At the r²SCAN+rVV10 level, Cs2Zn3SnP4 in Cm, No. 8 shows a magnetic moment of 0.00 μB/atom.

At the DFT-r2SCAN level, CaCu2Ga2 in I4/mmm, No. 139 shows a magnetic moment of 0.00 μB/atom.

According to DFT-r2SCAN, CoRu6Si in P4/mmm, No. 123 has a magnetic moment of 0.00 μB/atom.

According to r²SCAN+rVV10, La2ScSi2 in P4/mbm, No. 127 has a magnetic moment of 0.08 μB/atom.

At the HSEsol level, Cs2Te2 in Pbam, No. 55 shows a magnetic moment of 0.00 μB/atom.

According to DFT-HSE06, silver thiocyanate in R3m, No. 160 has a magnetic moment of 0.00 μB/atom.

According to rev-vdW-DF2, La2SI2 in R-3m, No. 166 has a magnetic moment of 0.00 μB/atom.

At the DFT-PBEsol level, NiGaSn in F-43m, No. 216 shows a magnetic moment of 0.00 μB/atom.

According to DFT-r2SCAN, YAlN2 in Pna21, No. 33 has a magnetic moment of 0.00 μB/atom.

At the r²SCAN+U level, CuNiMnO4 in Imma, No. 74 (remark: the magnetic order is undecided) shows a magnetic moment of 0.00 μB/atom.

According to DFT-r2SCAN, LiMgNi2Ga2 in P-3m1, No. 164 has a magnetic moment of 0.00 μB/atom.

At the DFT-r2SCAN level, GdTa7O19 in P-6c2, No. 188 (remark: the magnetic order is undecided) shows a magnetic moment of 0.26 μB/atom.

At the r²SCAN+U level, rhombohedral lanthanum ferrite in R-3c, No. 167 shows a magnetic moment of 0.00 μB/atom. As measured, LaFeO3 (orthorhombic perovskite, Pnma) has a saturation moment per atom of 0.0088 μB (single crystal, in a saturating field, weak ferromagnetic moment of canted antiferromagnet).

At the DFT-r2SCAN level, Sr4Al2O6(O2) in P1 shows a magnetic moment of 0.00 μB/atom.

According to rev-vdW-DF2, Sc2N in R-3m, No. 166 has a magnetic moment of 0.00 μB/atom.

According to DFT-r2SCAN, Sr2P in Fd-3m, No. 227 has a magnetic moment of 0.00 μB/atom.